Within r2SCAN, Al₂GaPAs₂ (010) [Imm2] (5.9 Å thick) is found to have a surface energy per unit area of 0.95 J m⁻².
Ti₂CoCu (110) [P4mm] (6.4 Å thick) was studied in EAM (force field), where its surface energy per unit area equals 1.60 J m⁻².
CsK₂Cl₃ (010) [Immm] (13.1 Å thick) was studied in r2SCAN, where its surface energy per unit area equals 0.11 J m⁻².
HfTa₃WC₅ (110) [I4mm] (4.5 Å thick) was studied in PBEsol, where its surface energy per unit area equals 1.87 J m⁻².
Sc₃CuAl₂ (101) [P4/mmm] (6.1 Å thick) was studied in vdW-DF3-opt2 (remark: doubtful: it includes the strain energy of another functional's geometry), where its surface energy per unit area equals 1.62 J m⁻².
Within PBEsol, the (100) surface of Cs2AgBiCl6 [I4/m] (11.3 Å film) is found to have a surface energy per unit area of 0.23 J m⁻².
Mo₆Cr₇ (10-11) [R-3m] (8.2 Å thick) was studied in SevenNet-0 (machine-learned potential), where its surface energy per unit area equals 2.72 J m⁻².
Ba₂MgAu (11-20) [R3m] (9.5 Å thick) was studied in SCAN+rVV10 (remark: doubtful: it includes the strain energy of another functional's geometry), where its surface energy per unit area equals 0.52 J m⁻².
Within HSEsol, the (100) surface of ScPtCu [I4mm] (8.4 Å film) (remark: doubtful: it includes the strain energy of another functional's geometry) is found to have a surface energy per unit area of 1.86 J m⁻².
NaSrAs (110) [F-43m] (7.6 Å thick) was studied in SOGGA, where its surface energy per unit area equals 0.58 J m⁻².
Zr₄N₃ (100) [I4/mmm] (11.4 Å thick) was studied in PBEsol, where its surface energy per unit area equals 1.67 J m⁻².
Within r2SCAN, Ba₄Zn₂In (0001) [R-3m] (9.3 Å thick) is found to have a surface energy per unit area of 0.28 J m⁻².
AgCuNiSn (010) [P2₁/m] (4.3 Å thick) was studied in LDA (remark: doubtful: it includes the strain energy of another functional's geometry), where its surface energy per unit area equals 1.39 J m⁻².
Within WC, Pb₅SnS₄Se₂ (10-10) [P-3m1] (3.6 Å thick) (remark: doubtful: it includes the strain energy of another functional's geometry) is found to have a surface energy per unit area of 0.62 J m⁻².
Within r2SCAN, Cs₂HgBr (001) [Cmcm] (5.2 Å thick) is found to have a surface energy per unit area of 0.17 J m⁻².
The (100) surface of Pd4AgSn [C2/m] (16.8 Å film) was studied in HSE06 (remark: doubtful: it includes the strain energy of another functional's geometry), where its surface energy per unit area equals 1.30 J m⁻².
Within PBEsol, Ti₃IrO (110) [Cmcm] (11.4 Å thick) (remark: doubtful: the cells may differ in a second way, such as a distortion that only some of them made, so their differences needn't come from the stated change) is found to have a surface energy per unit area of 2.31 J m⁻².
Within PBEsol, the (100) surface of CsGaBr4 [Pnma] (18.2 Å film) is found to have a surface energy per unit area of 0.07 J m⁻².
Within PBEsol, the (100) surface of Ag2TeI4 [I4/m] (16.0 Å film) is found to have a surface energy per unit area of 0.22 J m⁻².
Within r2SCAN+SOC, the (001) surface of Ta11Ru [Immm] (20.6 Å film) (remark: doubtful: it includes the strain energy of another functional's geometry) is found to have a surface energy per unit area of 2.74 J m⁻².
Within r2SCAN+rVV10, Ga₂Al₃PAs₄ (11-20) [R3m] (8.0 Å thick) is found to have a surface energy per unit area of 0.94 J m⁻².
M-type gadolinium tantalate (110) (4.8 Å thick) was studied in PBEsol, where its surface energy per unit area equals 1.06 J m⁻².
The (11-20) surface of LiNbO2 [R3m] (8.7 Å film) was studied in PBEsol, where its surface energy per unit area equals 2.46 J m⁻².
Within r2SCAN+rVV10, LaPtSbO₆ (11-20) [P312] (7.9 Å thick) (remark: doubtful: it includes the strain energy of another functional's geometry) is found to have a surface energy per unit area of 1.79 J m⁻².